DFT results

| crystal | space group | system | theory | BSE refractive index at 589 nm | experiment |
|---|---|---|---|---|---|
| beryllium zinc sulfide BeZnS2 | No. 160 | - | HSE06+BSE | 2.516 | - |
| BaIn2S2Se2 | No. 66 | - | HSE06+BSE | 2.657 | - |
| chair graphane (CH) | - | - | HSE06+BSE | 1.966 | - |
| magnesium zinc oxide Mg3ZnO4 | No. 12 | - | HSE06+BSE | 1.927 | - |
| In2Si2O7 | C2/m | - | G0W0+BSE | 1.842 | - |
| gahnite (zinc aluminate) | - | uniaxially strained by -1.5% along [111] | HSE06+BSE | 1.830 | unstrained ZnAl2O4 (gahnite, Fd-3m): refractive index = 1.8 (at 589 nm, approximate value) |
| scandium indium nitride ScInN2 | No. 59 | pressure: 2 GPa | HSE06+BSE | 2.982 | - |
| Mg3ZnGe4O12 | No. 5 | - | G0W0+BSE | 1.797 | - |
| magnesium hafnium nitride MgHfN2 | No. 166 | at the lattice parameters of MgTiN2 | HSE06+BSE | 3.113 | - |
| ilmenite-type magnesium metasilicate | - | - | HSE06+BSE | 1.774 | MgSiO3 (clinoenstatite): refractive index = 1.654 (at 589 nm, single listed index) |
| Cs2CdZnF6 | Fm-3m | - | G0W0+BSE | 1.645 | - |
| zinc-blende aluminum monophosphide | - | (111) plane strained biaxially by -1.5% | HSE06+BSE | 3.130 | unstrained AlP (zincblende, F-43m): refractive index = 3 (at 500 nm) |
| cubic barium metastannate | - | - | G0W0+BSE | 2.093 | refractive index = 1.92 (cubic perovskite, single crystal, at 1800 nm) |
| calcium lanthanum tin oxide CaLa2SnO6 | No. 146 | - | HSE06+BSE | 2.086 | - |
| BN | F-43m | +2.4% uniaxial strain along [111] | HSE06+BSE | 2.248 | unstrained BN (cubic (zincblende), F-43m): refractive index = 2.117 (at 589 nm, 300 K) |
| indium aluminum nitride InAl2N3 | No. 44 | - | HSE06+BSE | 2.407 | - |